Relaxed structures from a DFT study of atomic O adsorbed on Rh(211) precovered with 7.9 O per nm²

They can include metastable forms and reference structures, such as a clean host or a free molecule. Learned potentials proposed many of the starting structures, and made any amorphous part.

A slab (O14Rh120), relaxed in rev-vdW-DF2 with the first 60 atoms held:
134
Lattice="13.4753 0 0 -2.6951 13.2031 0 0 0 22.5" pbc="T T F"
Rh 6.738 0 6
Rh -0.27 1.32 6
Rh 6.199 2.641 6
Rh -0.808 3.961 6
Rh 5.66 5.281 6
Rh -1.347 6.601 6
Rh 5.121 7.922 6
Rh -1.887 9.242 6
Rh 4.582 10.562 6
Rh -2.426 11.883 6
Rh 2.156 0.44 6.778
Rh 8.624 1.76 6.778
Rh 1.617 3.081 6.778
Rh 8.085 4.401 6.778
Rh 1.078 5.721 6.778
Rh 7.546 7.042 6.778
Rh 0.539 8.362 6.778
Rh 7.007 9.682 6.778
Rh 0 11.002 6.778
Rh 6.468 12.323 6.778
Rh 11.05 0.88 7.556
Rh 4.043 2.2 7.556
Rh 10.511 3.521 7.556
Rh 3.504 4.841 7.556
Rh 9.972 6.161 7.556
Rh 2.965 7.482 7.556
Rh 9.433 8.802 7.556
Rh 2.426 10.122 7.556
Rh 8.894 11.443 7.556
Rh 1.887 12.763 7.556
Rh 0 0 8.334
Rh 6.468 1.32 8.334
Rh -0.539 2.641 8.334
Rh 5.929 3.961 8.334
Rh -1.078 5.281 8.334
Rh 5.39 6.601 8.334
Rh -1.617 7.922 8.334
Rh 4.851 9.242 8.334
Rh -2.156 10.562 8.334
Rh 4.312 11.883 8.334
Rh 8.894 0.44 9.112
Rh 1.887 1.76 9.112
Rh 8.355 3.081 9.112
Rh 1.347 4.401 9.112
Rh 7.816 5.721 9.112
Rh 0.808 7.042 9.112
Rh 7.277 8.362 9.112
Rh 0.27 9.682 9.112
Rh 6.738 11.002 9.112
Rh -0.269 12.323 9.112
Rh 4.312 0.88 9.89
Rh 10.78 2.2 9.89
Rh 3.773 3.521 9.89
Rh 10.241 4.841 9.89
Rh 3.234 6.161 9.89
Rh 9.702 7.482 9.89
Rh 2.695 8.802 9.89
Rh 9.163 10.122 9.89
Rh 2.156 11.443 9.89
Rh 8.624 12.763 9.89
Rh 12.657 3.981 10.618
Rh 5.654 5.252 10.641
Rh 12.112 6.632 10.633
Rh 5.118 7.899 10.62
Rh 11.032 11.903 10.642
Rh 4.039 13.181 10.64
Rh 13.191 1.358 10.657
Rh 6.189 2.612 10.679
Rh 11.565 9.268 10.68
Rh 4.57 10.529 10.668
Rh 2.15 0.457 11.377
Rh 8.598 1.726 11.444
Rh 8.092 4.383 11.385
Rh 1.065 5.749 11.402
Rh 7.533 7.004 11.433
Rh 0.529 8.385 11.377
Rh 6.977 9.656 11.419
Rh 6.463 12.308 11.379
Rh 1.582 3.089 11.465
Rh -0.047 11.004 11.457
Rh 11.05 0.873 12.157
Rh 4.031 2.216 12.168
Rh 10.481 3.515 12.185
Rh 3.51 4.844 12.156
Rh 9.985 6.153 12.179
Rh 2.94 7.495 12.184
Rh 9.434 8.776 12.156
Rh 2.396 10.136 12.165
Rh 8.87 11.441 12.187
Rh 1.871 12.769 12.185
Rh -1.066 5.374 12.914
Rh 5.412 6.51 12.928
Rh 13.442 0.124 12.969
Rh 4.324 11.763 12.986
Rh 6.495 1.193 13.064
Rh -0.559 2.799 13.062
Rh 5.877 3.893 13.069
Rh 11.791 7.971 13.089
Rh 4.89 9.103 13.056
Rh 11.256 10.667 13.084
Rh 1.306 4.572 13.739
Rh 0.777 7.154 13.721
Rh 7.259 8.266 13.725
Rh 6.773 10.894 13.739
Rh -0.28 12.416 13.741
Rh 8.933 0.368 13.826
Rh 8.371 2.977 13.76
Rh 7.782 5.603 13.839
Rh 1.82 1.907 13.873
Rh 0.183 9.82 13.865
Rh 9.684 7.381 14.535
O 1.029 0.275 14.637
Rh 4.254 1.112 14.606
Rh 10.808 2.065 14.576
Rh 3.721 3.711 14.553
Rh 10.5 4.725 14.592
Rh 3.374 6.418 14.598
Rh 2.673 9.023 14.586
Rh 9.116 9.932 14.609
Rh 2.227 11.746 14.64
O 5.409 11.915 14.646
Rh 8.813 12.571 14.623
O 6.977 3.982 14.704
O -0.585 8.158 14.722
O 12.051 3.519 14.833
O 4.357 8.111 14.816
O 5.926 0.241 14.852
O 10.368 11.334 14.864
O 2.372 4.96 15.37
O 9.092 5.725 15.41
O 1.393 10.182 15.427
O 10.167 0.485 15.454
O 2.954 2.155 15.527
O 8.212 8.46 15.455

A slab (O14Rh120), relaxed in rev-vdW-DF2 with the first 60 atoms held:
134
Lattice="13.4753 0 0 -2.6951 13.2031 0 0 0 22.5" pbc="T T F"
Rh 6.738 0 6
Rh -0.27 1.32 6
Rh 6.199 2.641 6
Rh -0.808 3.961 6
Rh 5.66 5.281 6
Rh -1.347 6.601 6
Rh 5.121 7.922 6
Rh -1.887 9.242 6
Rh 4.582 10.562 6
Rh -2.426 11.883 6
Rh 2.156 0.44 6.778
Rh 8.624 1.76 6.778
Rh 1.617 3.081 6.778
Rh 8.085 4.401 6.778
Rh 1.078 5.721 6.778
Rh 7.546 7.042 6.778
Rh 0.539 8.362 6.778
Rh 7.007 9.682 6.778
Rh 0 11.002 6.778
Rh 6.468 12.323 6.778
Rh 11.05 0.88 7.556
Rh 4.043 2.2 7.556
Rh 10.511 3.521 7.556
Rh 3.504 4.841 7.556
Rh 9.972 6.161 7.556
Rh 2.965 7.482 7.556
Rh 9.433 8.802 7.556
Rh 2.426 10.122 7.556
Rh 8.894 11.443 7.556
Rh 1.887 12.763 7.556
Rh 0 0 8.334
Rh 6.468 1.32 8.334
Rh -0.539 2.641 8.334
Rh 5.929 3.961 8.334
Rh -1.078 5.281 8.334
Rh 5.39 6.601 8.334
Rh -1.617 7.922 8.334
Rh 4.851 9.242 8.334
Rh -2.156 10.562 8.334
Rh 4.312 11.883 8.334
Rh 8.894 0.44 9.112
Rh 1.887 1.76 9.112
Rh 8.355 3.081 9.112
Rh 1.347 4.401 9.112
Rh 7.816 5.721 9.112
Rh 0.808 7.042 9.112
Rh 7.277 8.362 9.112
Rh 0.27 9.682 9.112
Rh 6.738 11.002 9.112
Rh -0.269 12.323 9.112
Rh 4.312 0.88 9.89
Rh 10.78 2.2 9.89
Rh 3.773 3.521 9.89
Rh 10.241 4.841 9.89
Rh 3.234 6.161 9.89
Rh 9.702 7.482 9.89
Rh 2.695 8.802 9.89
Rh 9.163 10.122 9.89
Rh 2.156 11.443 9.89
Rh 8.624 12.763 9.89
Rh 12.655 3.974 10.619
Rh 5.651 5.25 10.642
Rh 12.106 6.63 10.638
Rh 5.117 7.904 10.612
Rh 11.032 11.902 10.644
Rh 4.041 13.185 10.643
Rh 13.19 1.355 10.658
Rh 6.19 2.615 10.687
Rh 11.561 9.269 10.676
Rh 4.57 10.531 10.667
Rh 2.148 0.454 11.38
Rh 8.087 4.38 11.367
Rh 1.066 5.745 11.402
Rh 7.532 7.016 11.404
Rh 0.519 8.382 11.38
Rh 6.976 9.653 11.423
Rh 6.462 12.308 11.382
Rh 8.603 1.738 11.46
Rh 1.588 3.088 11.463
Rh -0.045 11.002 11.457
Rh 11.046 0.87 12.152
Rh 4.038 2.22 12.173
Rh 10.481 3.532 12.204
Rh 3.517 4.839 12.157
Rh 9.967 6.145 12.202
Rh 2.938 7.49 12.182
Rh 9.434 8.771 12.165
Rh 2.394 10.135 12.166
Rh 8.866 11.432 12.187
Rh 1.876 12.773 12.189
Rh -1.056 5.357 12.901
Rh 5.396 6.524 12.913
Rh 13.43 0.111 12.973
Rh 4.871 9.112 13.04
Rh 4.325 11.763 12.984
Rh 6.499 1.206 13.075
Rh -0.54 2.783 13.059
Rh 5.903 3.888 13.125
Rh 11.779 7.962 13.072
Rh 11.252 10.659 13.083
Rh 1.314 4.567 13.737
Rh 7.784 5.632 13.687
Rh 0.774 7.148 13.731
Rh 7.277 8.247 13.714
Rh 6.775 10.873 13.743
Rh -0.28 12.407 13.743
Rh 8.924 0.36 13.821
Rh 8.407 3.014 13.785
Rh 1.831 1.893 13.868
Rh 0.184 9.813 13.863
O 1.026 0.265 14.633
Rh 4.261 1.103 14.611
Rh 10.806 2.036 14.552
Rh 3.722 3.7 14.556
Rh 3.364 6.407 14.59
Rh 9.637 7.241 14.632
Rh 2.672 9.01 14.587
Rh 9.109 9.873 14.638
Rh 2.228 11.735 14.64
O 5.408 11.896 14.644
Rh 8.808 12.536 14.632
O 7.084 4.106 14.733
Rh 10.793 4.723 14.718
O -0.605 8.156 14.703
O 4.361 8.099 14.802
O 5.931 0.229 14.855
O 12.184 3.32 14.91
O 10.359 11.294 14.857
O 10.149 0.454 15.449
O 2.374 4.951 15.375
O 1.396 10.171 15.427
O 2.955 2.143 15.529
O 8.203 8.385 15.471
O 10.402 6.08 15.893

A slab (O14Rh120), relaxed in rev-vdW-DF2 with the first 60 atoms held:
134
Lattice="13.4753 0 0 -2.6951 13.2031 0 0 0 22.5" pbc="T T F"
Rh 6.738 0 6
Rh -0.27 1.32 6
Rh 6.199 2.641 6
Rh -0.808 3.961 6
Rh 5.66 5.281 6
Rh -1.347 6.601 6
Rh 5.121 7.922 6
Rh -1.887 9.242 6
Rh 4.582 10.562 6
Rh -2.426 11.883 6
Rh 2.156 0.44 6.778
Rh 8.624 1.76 6.778
Rh 1.617 3.081 6.778
Rh 8.085 4.401 6.778
Rh 1.078 5.721 6.778
Rh 7.546 7.042 6.778
Rh 0.539 8.362 6.778
Rh 7.007 9.682 6.778
Rh 0 11.002 6.778
Rh 6.468 12.323 6.778
Rh 11.05 0.88 7.556
Rh 4.043 2.2 7.556
Rh 10.511 3.521 7.556
Rh 3.504 4.841 7.556
Rh 9.972 6.161 7.556
Rh 2.965 7.482 7.556
Rh 9.433 8.802 7.556
Rh 2.426 10.122 7.556
Rh 8.894 11.443 7.556
Rh 1.887 12.763 7.556
Rh 0 0 8.334
Rh 6.468 1.32 8.334
Rh -0.539 2.641 8.334
Rh 5.929 3.961 8.334
Rh -1.078 5.281 8.334
Rh 5.39 6.601 8.334
Rh -1.617 7.922 8.334
Rh 4.851 9.242 8.334
Rh -2.156 10.562 8.334
Rh 4.312 11.883 8.334
Rh 8.894 0.44 9.112
Rh 1.887 1.76 9.112
Rh 8.355 3.081 9.112
Rh 1.347 4.401 9.112
Rh 7.816 5.721 9.112
Rh 0.808 7.042 9.112
Rh 7.277 8.362 9.112
Rh 0.27 9.682 9.112
Rh 6.738 11.002 9.112
Rh -0.269 12.323 9.112
Rh 4.312 0.88 9.89
Rh 10.78 2.2 9.89
Rh 3.773 3.521 9.89
Rh 10.241 4.841 9.89
Rh 3.234 6.161 9.89
Rh 9.702 7.482 9.89
Rh 2.695 8.802 9.89
Rh 9.163 10.122 9.89
Rh 2.156 11.443 9.89
Rh 8.624 12.763 9.89
Rh 12.658 3.937 10.634
Rh 5.649 5.271 10.648
Rh 12.12 6.597 10.611
Rh 4.572 10.538 10.634
Rh 11.039 11.872 10.648
Rh 4.035 13.198 10.611
Rh 13.194 1.294 10.682
Rh 6.185 2.619 10.667
Rh 5.109 7.895 10.682
Rh 11.575 9.221 10.667
Rh 8.595 1.755 11.414
Rh 1.603 3.078 11.384
Rh 8.08 4.409 11.369
Rh 1.067 5.718 11.403
Rh 0.51 8.357 11.414
Rh 6.993 9.68 11.384
Rh -0.005 11.01 11.369
Rh 6.457 12.319 11.403
Rh 2.118 0.441 11.476
Rh 7.508 7.043 11.476
Rh 11.046 0.911 12.172
Rh 4.021 2.225 12.162
Rh 10.501 3.544 12.196
Rh 3.475 4.85 12.201
Rh 9.951 6.157 12.194
Rh 2.961 7.513 12.171
Rh 9.411 8.826 12.163
Rh 2.416 10.145 12.196
Rh 8.865 11.451 12.201
Rh 1.866 12.758 12.194
Rh -1.057 5.265 12.878
Rh 4.333 11.866 12.878
Rh 6.47 1.258 13.036
Rh 5.943 3.902 13.003
Rh 11.86 7.86 13.036
Rh -2.142 10.503 13.003
Rh 12.86 2.624 13.052
Rh 5.373 6.537 13.096
Rh 4.774 9.226 13.053
Rh 10.763 13.138 13.096
Rh 8.862 0.439 13.703
Rh 8.361 3.072 13.684
Rh 1.307 4.428 13.738
Rh 0.777 7.041 13.703
Rh 0.275 9.674 13.684
Rh 6.697 11.029 13.737
Rh 1.824 1.758 13.849
Rh 7.879 5.744 13.789
Rh 7.214 8.36 13.849
Rh -0.206 12.345 13.789
Rh 4.258 1.026 14.545
Rh 9.648 7.626 14.544
Rh 10.646 2.368 14.65
Rh 3.845 3.759 14.631
Rh 3.107 6.328 14.634
Rh 9.235 10.361 14.631
Rh 8.497 12.929 14.634
O 0.423 2.95 14.686
O 7.104 4.183 14.662
Rh 10.723 5.18 14.725
Rh 2.561 8.971 14.65
O 5.813 9.55 14.686
O -0.981 10.784 14.663
Rh 2.638 11.783 14.726
O 6.045 0.424 14.904
O 4.8 5.494 14.859
O 11.436 7.025 14.904
O 10.19 12.096 14.859
O 9.767 0.743 15.443
O 3.012 2.2 15.44
O 1.682 7.346 15.442
O 8.403 8.801 15.44
O 10.962 3.757 15.863
O 2.874 10.36 15.865

A slab (O15Rh120), relaxed in rev-vdW-DF2 with the first 60 atoms held:
135
Lattice="13.4753 0 0 -2.6951 13.2031 0 0 0 22.5" pbc="T T F"
Rh 6.738 0 6
Rh -0.27 1.32 6
Rh 6.199 2.641 6
Rh -0.808 3.961 6
Rh 5.66 5.281 6
Rh -1.347 6.601 6
Rh 5.121 7.922 6
Rh -1.887 9.242 6
Rh 4.582 10.562 6
Rh -2.426 11.883 6
Rh 2.156 0.44 6.778
Rh 8.624 1.76 6.778
Rh 1.617 3.081 6.778
Rh 8.085 4.401 6.778
Rh 1.078 5.721 6.778
Rh 7.546 7.042 6.778
Rh 0.539 8.362 6.778
Rh 7.007 9.682 6.778
Rh 0 11.002 6.778
Rh 6.468 12.323 6.778
Rh 11.05 0.88 7.556
Rh 4.043 2.2 7.556
Rh 10.511 3.521 7.556
Rh 3.504 4.841 7.556
Rh 9.972 6.161 7.556
Rh 2.965 7.482 7.556
Rh 9.433 8.802 7.556
Rh 2.426 10.122 7.556
Rh 8.894 11.443 7.556
Rh 1.887 12.763 7.556
Rh 0 0 8.334
Rh 6.468 1.32 8.334
Rh -0.539 2.641 8.334
Rh 5.929 3.961 8.334
Rh -1.078 5.281 8.334
Rh 5.39 6.601 8.334
Rh -1.617 7.922 8.334
Rh 4.851 9.242 8.334
Rh -2.156 10.562 8.334
Rh 4.312 11.883 8.334
Rh 8.894 0.44 9.112
Rh 1.887 1.76 9.112
Rh 8.355 3.081 9.112
Rh 1.347 4.401 9.112
Rh 7.816 5.721 9.112
Rh 0.808 7.042 9.112
Rh 7.277 8.362 9.112
Rh 0.27 9.682 9.112
Rh 6.738 11.002 9.112
Rh -0.269 12.323 9.112
Rh 4.312 0.88 9.89
Rh 10.78 2.2 9.89
Rh 3.773 3.521 9.89
Rh 10.241 4.841 9.89
Rh 3.234 6.161 9.89
Rh 9.702 7.482 9.89
Rh 2.695 8.802 9.89
Rh 9.163 10.122 9.89
Rh 2.156 11.443 9.89
Rh 8.624 12.763 9.89
Rh 12.102 6.636 10.646
Rh 5.13 7.885 10.629
Rh 4.047 13.172 10.634
Rh 13.193 1.371 10.663
Rh 6.183 2.603 10.67
Rh 12.642 4.003 10.668
Rh 5.644 5.234 10.666
Rh 11.57 9.288 10.656
Rh 4.58 10.52 10.664
Rh 11.03 11.916 10.65
Rh 2.142 0.465 11.373
Rh 8.602 1.722 11.443
Rh 8.056 4.36 11.404
Rh 1.051 5.754 11.421
Rh 7.538 6.992 11.433
Rh 0.534 8.389 11.368
Rh 6.99 9.64 11.427
Rh 6.47 12.296 11.384
Rh 1.578 3.097 11.484
Rh -0.041 11.022 11.462
Rh 9.447 8.791 12.142
Rh 2.407 10.134 12.149
Rh 11.054 0.865 12.154
Rh 4.017 2.206 12.155
Rh 10.484 3.494 12.151
Rh 3.494 4.855 12.156
Rh 9.956 6.155 12.161
Rh 2.959 7.503 12.175
Rh 8.873 11.438 12.186
Rh 1.869 12.767 12.173
Rh -0.03 0.17 13.005
Rh 6.536 1.158 13.009
Rh -1.1 5.481 13.045
Rh 5.441 6.46 12.968
Rh -1.629 8.095 13.001
Rh 4.328 11.723 12.99
Rh -0.569 2.869 13.112
Rh 5.931 3.829 13.128
Rh 4.936 9.066 13.061
Rh 11.271 10.715 13.089
Rh 8.384 2.938 13.749
Rh 1.32 4.612 13.748
Rh 0.823 7.241 13.736
Rh 7.33 8.199 13.729
Rh -0.255 12.517 13.727
Rh 8.935 0.319 13.818
Rh 7.849 5.569 13.77
Rh 6.809 10.83 13.768
Rh 1.836 1.988 13.916
Rh 0.241 9.94 13.868
Rh 10.864 1.918 14.604
Rh 10.277 4.548 14.64
Rh 3.319 6.547 14.625
Rh 9.902 7.255 14.62
Rh 2.709 9.151 14.61
Rh 9.195 9.837 14.637
O 5.424 11.857 14.636
Rh 8.83 12.48 14.646
O 1.053 0.345 14.658
Rh 4.33 1.293 14.656
Rh 3.743 3.969 14.732
O -0.535 8.292 14.661
Rh 2.232 11.847 14.663
O 5.953 0.305 14.805
O 11.452 6.096 14.806
O 4.375 8.195 14.83
O 5.474 3.165 14.936
O 12.029 3.381 14.891
O 10.406 11.293 14.872
O 8.401 4.299 15.207
O 2.268 5.079 15.398
O 8.385 8.253 15.401
O 10.139 0.367 15.46
O 1.404 10.278 15.458
O 2.919 2.254 15.565

A slab (O15Rh120), relaxed in rev-vdW-DF2 with the first 60 atoms held:
135
Lattice="13.4753 0 0 -2.6951 13.2031 0 0 0 22.5" pbc="T T F"
Rh 6.738 0 6
Rh -0.27 1.32 6
Rh 6.199 2.641 6
Rh -0.808 3.961 6
Rh 5.66 5.281 6
Rh -1.347 6.601 6
Rh 5.121 7.922 6
Rh -1.887 9.242 6
Rh 4.582 10.562 6
Rh -2.426 11.883 6
Rh 2.156 0.44 6.778
Rh 8.624 1.76 6.778
Rh 1.617 3.081 6.778
Rh 8.085 4.401 6.778
Rh 1.078 5.721 6.778
Rh 7.546 7.042 6.778
Rh 0.539 8.362 6.778
Rh 7.007 9.682 6.778
Rh 0 11.002 6.778
Rh 6.468 12.323 6.778
Rh 11.05 0.88 7.556
Rh 4.043 2.2 7.556
Rh 10.511 3.521 7.556
Rh 3.504 4.841 7.556
Rh 9.972 6.161 7.556
Rh 2.965 7.482 7.556
Rh 9.433 8.802 7.556
Rh 2.426 10.122 7.556
Rh 8.894 11.443 7.556
Rh 1.887 12.763 7.556
Rh 0 0 8.334
Rh 6.468 1.32 8.334
Rh -0.539 2.641 8.334
Rh 5.929 3.961 8.334
Rh -1.078 5.281 8.334
Rh 5.39 6.601 8.334
Rh -1.617 7.922 8.334
Rh 4.851 9.242 8.334
Rh -2.156 10.562 8.334
Rh 4.312 11.883 8.334
Rh 8.894 0.44 9.112
Rh 1.887 1.76 9.112
Rh 8.355 3.081 9.112
Rh 1.347 4.401 9.112
Rh 7.816 5.721 9.112
Rh 0.808 7.042 9.112
Rh 7.277 8.362 9.112
Rh 0.27 9.682 9.112
Rh 6.738 11.002 9.112
Rh -0.269 12.323 9.112
Rh 4.312 0.88 9.89
Rh 10.78 2.2 9.89
Rh 3.773 3.521 9.89
Rh 10.241 4.841 9.89
Rh 3.234 6.161 9.89
Rh 9.702 7.482 9.89
Rh 2.695 8.802 9.89
Rh 9.163 10.122 9.89
Rh 2.156 11.443 9.89
Rh 8.624 12.763 9.89
Rh 6.184 2.656 10.618
Rh 12.657 3.926 10.646
Rh 5.64 5.317 10.637
Rh 4.563 10.592 10.65
Rh 11.05 11.857 10.643
Rh 6.729 0.043 10.659
Rh 13.205 1.282 10.666
Rh 12.118 6.561 10.656
Rh 5.095 7.955 10.677
Rh 11.579 9.204 10.671
Rh 1.624 3.059 11.359
Rh 8.066 4.423 11.39
Rh 1.058 5.693 11.416
Rh 7.515 7.054 11.412
Rh 0.493 8.325 11.432
Rh -0.008 10.984 11.387
Rh 6.466 12.348 11.379
Rh 2.143 0.411 11.454
Rh 8.598 1.788 11.472
Rh 6.965 9.699 11.455
Rh 10.51 3.517 12.149
Rh 1.891 12.748 12.15
Rh 11.053 0.899 12.161
Rh 4.03 2.213 12.194
Rh 3.503 4.833 12.193
Rh 9.923 6.177 12.159
Rh 2.95 7.46 12.158
Rh 9.393 8.813 12.16
Rh 2.392 10.113 12.188
Rh 8.888 11.457 12.187
Rh 5.93 4.054 12.89
Rh -0.473 2.501 13.021
Rh -1.046 5.13 13.03
Rh 11.318 10.422 12.998
Rh 4.294 12.032 12.998
Rh 6.48 1.487 13.054
Rh 5.291 6.668 13.061
Rh 11.866 7.739 13.085
Rh 4.781 9.374 13.069
Rh -2.639 13.069 13.082
Rh 1.388 4.285 13.69
Rh 0.824 6.924 13.726
Rh 6.743 11.142 13.745
Rh 8.861 0.661 13.839
Rh 2.007 1.652 13.794
Rh 8.385 3.272 13.755
Rh 7.729 5.859 13.834
Rh 7.171 8.524 13.842
Rh 0.304 9.536 13.753
Rh -0.213 12.22 13.827
Rh 4.377 0.698 14.555
Rh 10.16 5.182 14.635
Rh 3.186 5.92 14.644
Rh 9.666 7.889 14.635
Rh 2.659 8.553 14.63
O -1.062 10.563 14.646
Rh 2.352 11.22 14.629
Rh 8.605 13.114 14.635
Rh 10.924 2.557 14.653
O 0.674 2.737 14.678
Rh 4.327 3.39 14.713
O 6.309 6.947 14.712
Rh 9.226 10.535 14.684
O 5.387 12.22 14.653
O 11.866 4.239 14.82
O 5.74 2.003 14.906
O 11.285 6.948 14.874
O 3.902 9.987 14.85
O 10.261 12.202 14.874
O 8.384 4.591 15.244
O 8.304 8.99 15.425
O 9.98 1.037 15.452
O 1.76 7.068 15.478
O 1.002 12.331 15.464
O 3.971 4.758 15.889

A slab (O15Rh120), relaxed in rev-vdW-DF2 with the first 60 atoms held:
135
Lattice="13.4753 0 0 -2.6951 13.2031 0 0 0 22.5" pbc="T T F"
Rh 6.738 0 6
Rh -0.27 1.32 6
Rh 6.199 2.641 6
Rh -0.808 3.961 6
Rh 5.66 5.281 6
Rh -1.347 6.601 6
Rh 5.121 7.922 6
Rh -1.887 9.242 6
Rh 4.582 10.562 6
Rh -2.426 11.883 6
Rh 2.156 0.44 6.778
Rh 8.624 1.76 6.778
Rh 1.617 3.081 6.778
Rh 8.085 4.401 6.778
Rh 1.078 5.721 6.778
Rh 7.546 7.042 6.778
Rh 0.539 8.362 6.778
Rh 7.007 9.682 6.778
Rh 0 11.002 6.778
Rh 6.468 12.323 6.778
Rh 11.05 0.88 7.556
Rh 4.043 2.2 7.556
Rh 10.511 3.521 7.556
Rh 3.504 4.841 7.556
Rh 9.972 6.161 7.556
Rh 2.965 7.482 7.556
Rh 9.433 8.802 7.556
Rh 2.426 10.122 7.556
Rh 8.894 11.443 7.556
Rh 1.887 12.763 7.556
Rh 0 0 8.334
Rh 6.468 1.32 8.334
Rh -0.539 2.641 8.334
Rh 5.929 3.961 8.334
Rh -1.078 5.281 8.334
Rh 5.39 6.601 8.334
Rh -1.617 7.922 8.334
Rh 4.851 9.242 8.334
Rh -2.156 10.562 8.334
Rh 4.312 11.883 8.334
Rh 8.894 0.44 9.112
Rh 1.887 1.76 9.112
Rh 8.355 3.081 9.112
Rh 1.347 4.401 9.112
Rh 7.816 5.721 9.112
Rh 0.808 7.042 9.112
Rh 7.277 8.362 9.112
Rh 0.27 9.682 9.112
Rh 6.738 11.002 9.112
Rh -0.269 12.323 9.112
Rh 4.312 0.88 9.89
Rh 10.78 2.2 9.89
Rh 3.773 3.521 9.89
Rh 10.241 4.841 9.89
Rh 3.234 6.161 9.89
Rh 9.702 7.482 9.89
Rh 2.695 8.802 9.89
Rh 9.163 10.122 9.89
Rh 2.156 11.443 9.89
Rh 8.624 12.763 9.89
Rh 5.649 5.247 10.638
Rh 12.107 6.625 10.643
Rh 5.12 7.901 10.614
Rh 11.032 11.904 10.636
Rh 4.041 13.179 10.645
Rh 13.192 1.359 10.65
Rh 6.194 2.607 10.681
Rh 12.645 3.984 10.686
Rh 11.566 9.274 10.661
Rh 4.578 10.527 10.665
Rh 2.146 0.461 11.374
Rh 8.083 4.377 11.376
Rh 1.039 5.743 11.429
Rh 7.533 7.012 11.405
Rh 0.529 8.383 11.376
Rh 6.987 9.65 11.424
Rh 6.469 12.304 11.382
Rh 8.602 1.735 11.485
Rh 1.592 3.096 11.456
Rh -0.037 11.007 11.451
Rh 9.44 8.786 12.141
Rh 11.05 0.869 12.171
Rh 4.035 2.219 12.166
Rh 10.482 3.504 12.167
Rh 3.502 4.849 12.159
Rh 9.95 6.144 12.19
Rh 2.948 7.497 12.178
Rh 2.415 10.132 12.156
Rh 8.877 11.433 12.182
Rh 1.865 12.76 12.18
Rh 5.41 6.515 12.912
Rh 13.441 0.11 12.953
Rh -1.643 8.044 12.998
Rh 4.342 11.746 12.991
Rh 6.481 1.172 13.056
Rh -0.524 2.767 13.063
Rh 5.876 3.89 13.065
Rh -1.096 5.403 13.081
Rh 4.919 9.092 13.056
Rh 11.281 10.673 13.078
Rh 7.782 5.612 13.717
Rh 0.823 7.177 13.742
Rh 7.323 8.219 13.729
Rh -0.28 12.436 13.735
Rh 8.937 0.327 13.804
Rh 1.321 4.58 13.764
Rh 6.808 10.851 13.76
Rh 1.86 1.914 13.888
Rh 8.281 2.921 13.875
Rh 0.252 9.883 13.861
O 1.022 0.291 14.617
Rh 4.276 1.113 14.605
Rh 10.914 2.065 14.646
Rh 3.74 3.714 14.566
Rh 10.191 4.649 14.585
Rh 3.383 6.422 14.595
Rh 9.837 7.256 14.62
O -0.539 8.236 14.646
Rh 2.707 9.029 14.597
Rh 9.176 9.858 14.632
Rh 2.238 11.74 14.635
Rh 8.836 12.499 14.63
O 6.914 4.157 14.719
O 5.432 11.864 14.652
O 11.424 6.082 14.837
O 4.389 8.111 14.814
O 5.942 0.228 14.855
O 10.406 11.292 14.859
O 12.649 2.741 14.964
O 10.178 0.416 15.407
O 2.401 4.966 15.39
O 8.368 8.286 15.418
O 9.445 3.159 15.505
O 1.437 10.183 15.462
O 2.993 2.155 15.551
